Compound, Space group, Case, Method, Remark, Result
Sn4HfS4Se6, P3m1, -, r²SCAN+D3(BJ), -, CBM effective mass 0.45 m_e
chromium dichloride, Cmc2_1, -, r²SCAN+D3(BJ), not the ground state, VRH shear modulus G 11.48 GPa; VRH Young's modulus 29.28 GPa; ν_VRH 0.275
V6Al2C, Immm, -, r2SCAN, -, electronic density of states near the Fermi level (within about 0.2 eV) 0.605 states/eV per atom
CePdAs2, P4/nmm, -, PET-OMat-S (machine-learned potential), -, lowest zone-centre optic mode frequency (negative when imaginary) 68.12 cm-1
ScLu5N6, C2/m, -, PBEsol, without LO-TO splitting, highest optical phonon frequency at Γ 596 cm-1
V3WCN2, Imm2, +2.4% biaxial strain parallel to (010), r2SCAN, -, electronic density of states near the Fermi level (within about 0.2 eV) 0.610 states/eV per atom; direction-averaged in-plane stress σip (positive for tension) 15.54 GPa
Sc4ZrHg, P4/mmm, -, rev-vdW-DF2, doubtful: it includes the strain energy of another functional's geometry, formation energy per atom -0.1 eV atom⁻¹
Zr6C, P-31m, -, HSE06, without LO-TO splitting, highest optical phonon frequency at Γ 563 cm-1
SnPb4S2Te3, I4mm, -, r2SCAN, -, calculated energy gap 0.3 eV
OsTlI6, R-3m, -, r2SCAN, -, electronic density of states near the Fermi level (within about 0.4 eV) 0.558 states/eV per atom; largest on-site spin moment 0.832 Bohr magnetons
Sc2TaCo, Imm2, +2% biaxial strain parallel to (010), r²SCAN+rVV10, -, cell volume per atom 19 A^3/atom
Pt5LiAg2, I4/mmm, +3% biaxial strain in the (001) plane, PET-MAD-S 1.6 (machine-learned potential), -, E_strain 12.85 meV atom⁻¹; direction-averaged in-plane stress σip (positive for tension) 4.078 GPa
Sr2PtCoSi2, P-4m2, -, PBEsol, -, ρ 5.943 g/cm3; mean nearest-neighbour (NN) spacing 2.616 Å; lattice parameter a 3.927 Å; lattice parameter c 8.795 Å; average of the 4 shortest interatomic distances from the Pt site 2.362 Å
TaNbMo8, P4/m, -0.5% biaxial strain parallel to (100), PBEsol, -, electronic density of states near the Fermi level (within about 0.2 eV) 0.507 states/eV per atom; E_strain 1.110 meV atom⁻¹; direction-averaged in-plane stress σip (positive for tension) -2.179 GPa
CrTi2NbN4, C2/m, -, MACE-MPA-0 (machine-learned potential), -, cell volume per atom 10 A^3/atom
Mg2TaN3, C2/m, -, PBEsol, -, calculated energy gap 1.1 eV
C2ClNO, P-1, -, MGGAC, -, CBM effective mass 3.05 m_e
CrPt3Te8, C2/m, -, vdW-DF-cx, -, total magnetic moment per atom 0.2 Bohr magnetons per atom
RhBiSe, P2_13, at 1.5 gigapascals, B3PW91, -, threshold energy for strong absorption (10 per micrometer) 1.698 eV; R(589 nm) 54.88 %; n(589 nm) 6.269; extinction coefficient κ (λ = 589 nm) 1.654; n(193 nm) 1.187; extinction coefficient κ (λ = 193 nm) 2.388
V3WNi3Si5, R3m, -, PBEsol, -, ρ 6.468 g/cm3; mean nearest-neighbour (NN) spacing 2.314 Å; lattice parameter a 3.747 Å; lattice parameter c 41.37 Å; average of the 8 shortest interatomic distances from the W site 2.590 Å
NbW2AgAl5, C2, +0.5% biaxial strain parallel to (100), r2SCAN, -, longest Ag–neighbour distance in the first coordination sphere 3.032 Å; lattice strain perpendicular to the (100) planes -0.525 %
Ti3NbSe3Te5, P3m1, -, HSE06, -, electronic density of states near the Fermi level (within about 0.4 eV) 0.228 states/eV per atom
ZrPt2Cu, I4/mmm, -, EAM (force field), doubtful: it relaxed to a cell whose proportions differ from the given one's by over 8%, cell volume per atom 16 A^3/atom
MgLa2, I4/mmm, -, HSE06, -, electronic density of states near the Fermi level (within about 0.2 eV) 0.885 states/eV per atom; average Fermi velocity 4.547 10⁵ m/s